Calculated properties

- lead(II) hexacyanoferrate(II) in P-3, compare: mixture: PBE against the same mixture PBE energy relative to the mixture of competing phases 222 meV per atom
- TlLuSe₂ in R-3m, compare: mixture: PBE against the same mixture PBE energy relative to the mixture of competing phases -60 meV per atom
- CaNb2N2 in R-3m, compare: mixture: PBE against the same mixture PBE energy relative to the mixture of competing phases 67 meV per atom
- β-chromium(II) pyrophosphate, compare: mixture: PBE against the same mixture PBE energy relative to the mixture of competing phases 93 meV per atom
- Pa₂Ru₂Sn in P4/mbm, compare: mixture: PBE against the same mixture PBE energy relative to the mixture of competing phases -30 meV per atom
- La₂Rh₃Ge₅ in Ibam, compare: mixture: PBE against the same mixture PBE energy relative to the mixture of competing phases -7 meV per atom
- Ta₂CN in R-3m, compare: mixture: PBE against the same mixture PBE energy relative to the mixture of competing phases 107 meV per atom
- Cs2Mn3Te4 in Ibam, compare: mixture: PBE against the same mixture PBE energy relative to the mixture of competing phases -89 meV per atom
- Hf₇O₈N₄ in P1, compare: mixture: PBE against the same mixture PBE energy relative to the mixture of competing phases 33 meV per atom
- KLi(ClO₄)₂ in P-3, compare: mixture: PBE against the same mixture PBE energy relative to the mixture of competing phases 63 meV per atom
- Sc₃Pt₃AlSi₂ in P-62m, compare: mixture: PBE against the same mixture PBE energy relative to the mixture of competing phases 14 meV per atom
- ordered MoTe₁.₅Se₀.₅ in R3m, compare: mixture: PBE against the same mixture PBE energy relative to the mixture of competing phases 7 meV per atom
- K2Si4S9 in P1, compare: mixture: PBE against the same mixture PBE energy relative to the mixture of competing phases 80 meV per atom
- Na₃AsF₆ in C2/m, compare: mixture: PBE against the same mixture PBE energy relative to the mixture of competing phases 32 meV per atom
- Ti2Ta3Si3 in P63/mcm, compare: mixture: PBE against the same mixture PBE energy relative to the mixture of competing phases 40 meV per atom
- chromium(III) carbodiimide in R-3c, compare: mixture: PBE against the same mixture PBE energy relative to the mixture of competing phases 115 meV per atom